W6Ta [R-3m] by r²SCAN+D4 => shear modulus 148 GPa, E 383 GPa
WBO4 [I41/amd] by r²SCAN => shear modulus 125 GPa, E 327 GPa
HfSrGeO5 [C2/c] by r²SCAN => shear modulus 49 GPa, E 129 GPa
LiCuO2 [R-3m] by r²SCAN+U+rVV10 => shear modulus 85 GPa, E 211 GPa
PdLiH [P4/mmm] by r²SCAN => shear modulus 41 GPa, E 108 GPa
Au5Na3S4 [Ccce] by r²SCAN => shear modulus 9 GPa, E 26 GPa
SnRb4O4 [P212121] by r²SCAN => shear modulus 12 GPa, E 31 GPa
SrB4S7 [Pmn21] by r²SCAN => shear modulus 54 GPa, E 130 GPa
V2Ti3Ga2O12 [C2/m] by r²SCAN+U => shear modulus 46 GPa, E 121 GPa
PtSi2 [Fm-3m] by r²SCAN => shear modulus 22 GPa, E 64 GPa
V2Cu6SeS7 [R3m] by r²SCAN+rVV10 => shear modulus 28 GPa, E 71 GPa
Be2Ta4C5 [P-3m1] by r²SCAN => shear modulus 230 GPa, E 552 GPa
SnP2S6 [R3] by r²SCAN+rVV10 => shear modulus 17 GPa, E 42 GPa
Re4Mg2Si5 [Ibam] by r²SCAN => shear modulus 79 GPa, E 212 GPa
ZnGe8S [Imm2] by r²SCAN => shear modulus 49 GPa, E 120 GPa
Ag2PtH2 [Cmcm] by r²SCAN+D4 => shear modulus 15 GPa, E 41 GPa
Ag2In3AsS4 [Cmc21] by r²SCAN => shear modulus 17 GPa, E 47 GPa
TaCoO4 [I41md] by r²SCAN+U => shear modulus 104 GPa, E 269 GPa
TaHgO3 [I4122] by r²SCAN => shear modulus 72 GPa, E 183 GPa
MgSnO2F2 [Pmmm] by r²SCAN => shear modulus 69 GPa, E 177 GPa
LaCrTeO6 [P-31c] by r²SCAN+U => shear modulus 60 GPa, E 158 GPa
Ti5V2O13 [P-1] by r²SCAN+U => shear modulus 105 GPa, E 270 GPa
BaMgCdBiSb [P2/m] by r²SCAN => shear modulus 23 GPa, E 57 GPa
NbZr2GaO8 [I-42m] by r²SCAN => shear modulus 56 GPa, E 155 GPa
Al3Ga3Zn [R3] by GGA-PBEsol => shear modulus 10 GPa, E 29 GPa
Sr4Si4C3 [P21] by r²SCAN => shear modulus 15 GPa, E 40 GPa
Na2LiMg2In3 [P-4m2] by r²SCAN => shear modulus 18 GPa, E 46 GPa
Zn3CdSe4 [P21] by r²SCAN+rVV10 => shear modulus 24 GPa, E 65 GPa
NaMgPdAgSb2 [Pmm2] by r²SCAN+rVV10 => shear modulus 26 GPa, E 68 GPa
GeSbTe [P-3m1] by r²SCAN+rVV10 => shear modulus 22 GPa, E 55 GPa
GeWO4 [C2/m] by r²SCAN => shear modulus 141 GPa, E 363 GPa
Ti5Ge2Si [I4/mcm] by r²SCAN => shear modulus 83 GPa, E 210 GPa